First-principles data

DD-r2SCAN + one-dimensional multiphonon theory with HSE06 coupling gives Co_i in 4H-silicon carbide (spin magnetic moments of 2 and 1 μB in charge states +1 and 0, respectively, metastable in charge state 0) (remark: one charge is never the lowest (negative U); one vibration describes it poorly; from an extrapolated curve; other routes probably dominate; such values missed their lab check badly, and real capture can be far faster) a direct multiphonon capture cross-section at 300 K (electron capture at charge +1) of 2.4e-14 cm². DD-r2SCAN + one-dimensional multiphonon theory with HSE06 coupling gives Nb_Hf in monoclinic hafnia (M_tot = 1 μ_B at q = 0, M_tot = 2 μ_B at q = -1) (remark: such values missed their lab check badly, and real capture can be far faster) a direct multiphonon capture cross-section at 300 K (electron capture at charge 0) of 9.1e-17 cm². r2SCAN + one-dimensional multiphonon theory with HSE06 coupling gives a C_i-O_i pair in diamond cubic silicon [Fd-3m, No. 227] (M_tot = 1 μ_B at q = +1, M_tot = 0 μ_B at q = 0) (remark: other routes probably dominate; such values missed their lab check badly, and real capture can be far faster) a direct multiphonon capture cross-section at 300 K (electron capture at charge +1) of 2e-20 cm² and a direct multiphonon capture cross-section at 300 K (hole capture at charge 0) of 3.1e-15 cm². DD-r2SCAN + one-dimensional multiphonon theory with HSE06 coupling predicts that P_Si in beta-silicon nitride (M_tot = 1 μ_B at q = -2, M_tot = 0 μ_B at q = -3) (remark: it has rearranged away from the named sites; one charge is never the lowest (negative U); the repulsion is overstated; such values missed their lab check badly, and real capture can be far faster) has a direct multiphonon capture cross-section at 300 K (electron capture at charge -2) of 2.1e-20 cm².